Simulation summary

Calculations on trigonal Hg₄SSeTe₂ (P3m1) (in the unit cell of Cd₄SSeTe₂) with r2SCAN yield an average nearest-neighbor distance ⟨dNN⟩ of 2.686 Å and an average Hg-site bond length (4 nearest neighbors) of 2.725 Å.

Calculations on In2SnPb (I-4m2) with r2SCAN yield a lowest optical phonon frequency at Γ (imaginary shown as negative) of 46.60 1/cm.

With PET-OMat-S (machine-learned potential), we obtain for SrIrZnGa (R3m) an arithmetic mean of the Voigt and Reuss shear moduli of 22.71 GPa, a VRH-averaged elastic modulus E of 60.48 GPa, a C11 of 122.3 GPa, a C12 of 71.62 GPa, a C13 of 24.79 GPa and a C33 of 82.03 GPa.

With r2SCAN, we obtain for rhombohedral Y₃InS₆ (yttrium indium sulfide) (R3) a density of 3.867 g cm⁻³, an average nearest-neighbor distance ⟨dNN⟩ of 2.654 Å, a unit-cell edge length a of 6.831 Å, a c of 18.30 Å and an average Y-site bond length (6 nearest neighbors) of 2.744 Å.

Calculations on monoclinic Bi₃SbTe₆ (Cm) with rVV10 yield a V/N of 36 Å3/atom.

With PBEsol, we obtain for monoclinic La₃Y₃In₂GaGe₃ (C2) a N(E) within ~0.4 eV of EF of 0.757 states/eV per atom, an arithmetic mean of the Voigt and Reuss shear moduli of 38.01 GPa, a VRH-averaged elastic modulus E of 95.78 GPa, a Γ-point frequency of the computational cell's topmost phonon branch of 189.8 1/cm, an alloy formation enthalpy from the Amm2 parent compounds LaYGaGe and LaYInGe of 4.221 meV/atom and a Poisson's ratio (Voigt–Reuss–Hill average) of 0.260.

With HSE06, we obtain for MgHgZnCdTe4 (Cm) (-3% biaxial strain in the (010) plane, other dimensions held) an average nearest-neighbor distance ⟨dNN⟩ of 2.692 Å, a minimum distance from Cd to its nearest neighbors of 2.765 Å and a distance from Cd to its farthest first-shell neighbor of 2.782 Å.

Calculations on cubic Sc-Pt-Cu-Zn compound ScPtCuZn (F-43m) with PBEsol yield a lowest optical phonon frequency at Γ (imaginary shown as negative) of 98.07 1/cm.